Calculated properties

* wurtzite AlN [P63mc], C on N's site next to a vacancy of Al, net spin 0 μB at charge +2 and 1 μB at charge +1: DFT-HSE06 (remark: it has rearranged away from the named sites; the same atoms are lower as another defect; one charge is never the lowest (negative U); an unsure charge correction) configuration-coordinate difference ΔQ between the q = +2 and q = +1 equilibrium geometries 1.38 amu^½ Å, max. atomic displacement, +2/+1 0.25 Å
* 4H-SiC [P63mc], vanadium (V, which isn't a vacancy) on Si's site next to interstitial H, on the hexagonal site of Si, net spin 2 μB at charge 0 and 1 μB at charge -1, in a metastable form at charge 0: DFT-r2SCAN configuration-coordinate difference ΔQ between the q = 0 and q = -1 equilibrium geometries 2.94 amu^½ Å, max. atomic displacement, 0/-1 1.54 Å